Simulation summary

CsCl-type AgSc, +0.5% biaxial strain in the (001) plane by DFT (PBEsol) => mean density of states in a window of roughly ±0.2 eV centred on E_F 0.860 states/eV per atom, ⟨v_F⟩ 4.332 10⁵ m/s, energy difference ΔE with respect to the unstrained lattice 0.086 meV per atom, average in-plane stress (tensile positive) 0.298 GPa
WPd2NiGe2 (P-4m2) by rSCAN => mean density of states in a window of roughly ±0.2 eV centred on E_F 0.956 states/eV per atom
Mo2GaC MAX phase, +6.75% shear strain between [1-100] and [11-20] by optB88-vdW => mean density of states in a window of roughly ±0.2 eV centred on E_F 0.609 states/eV per atom
tetragonal Ag2 Ta3 (I4/mmm, no. 139) by r2SCAN meta-GGA => mean density of states in a window of roughly ±0.2 eV centred on E_F 0.577 states/eV per atom
Li8Cu (I4/mmm), +2% biaxial strain in the (100) plane, other dimensions held by BEEF-vdW => mean density of states in a window of roughly ±0.2 eV centred on E_F 0.472 states/eV per atom
cubic Co4 Pt1 Ti1 (F-43m, no. 216), -1% biaxial strain in the (111) plane by r²SCAN+rVV10 (remark: doubtful) => mean density of states in a window of roughly ±0.2 eV centred on E_F 1.096 states/eV per atom, spin polarization around the Fermi energy -57.54 %, maximum site-projected spin moment 1.868 Bohr magnetons, orbital moment m_orb of the most strongly magnetic element 0.044 Bohr magnetons, energy difference ΔE with respect to the unstrained lattice 2.667 meV per atom, average in-plane stress (tensile positive) -3.611 GPa
tetragonal Al5 Co1 Ti2 (P4/mmm, no. 123), at 1.5 GPa by DFT (PBEsol) => mean density of states in a window of roughly ±0.2 eV centred on E_F 0.605 states/eV per atom, spin polarization around the Fermi energy -21.20 %, maximum site-projected spin moment 0.761 Bohr magnetons, magnetocrystalline anisotropy energy (positive for an easy axis) 0.005 meV per atom, magnetocrystalline anisotropy energy density (positive for an easy axis) 0.053 MJ/m³, orbital moment m_orb of the most strongly magnetic element 0.045 Bohr magnetons
orthorhombic Mg2 Pt1 Sn1 (Cmc2_1, no. 36) by TM => mean density of states in a window of roughly ±0.2 eV centred on E_F 0.337 states/eV per atom
tetragonal ordered W1.5Mo1.5Pt (P-4m2, no. 115) by optPBE-vdW => mean density of states in a window of roughly ±0.2 eV centred on E_F 0.848 states/eV per atom
orthorhombic Fe1 H1 Zr1 (Pmma, no. 51) by rVV10 => mean density of states in a window of roughly ±0.2 eV centred on E_F 0.412 states/eV per atom, spin polarization around the Fermi energy 59.48 %, maximum site-projected spin moment 1.135 Bohr magnetons, magnetocrystalline anisotropy energy (positive for an easy axis) -0.009 meV per atom, magnetocrystalline anisotropy energy density (positive for an easy axis) -0.120 MJ/m³, orbital moment m_orb of the most strongly magnetic element 0.031 Bohr magnetons
Co3Ge2S2 (R-3m), +4.5% shear strain between [0001] and [1-100] by DFT-LDA => mean density of states in a window of roughly ±0.2 eV centred on E_F 0.621 states/eV per atom, spin polarization around the Fermi energy 13.18 %, maximum site-projected spin moment 0.151 Bohr magnetons, energy difference ΔE with respect to the unstrained lattice 6.543 meV per atom, tangential stress 3.638 GPa
monoclinic Cu1 Pb1 S3 (P2_1/m, no. 11), on the lattice of CuGeS3 by rev-vdW-DF2 (remark: doubtful: a control may not isolate what it is meant to, or may not be quite as described) => mean density of states in a window of roughly ±0.2 eV centred on E_F 0.336 states/eV per atom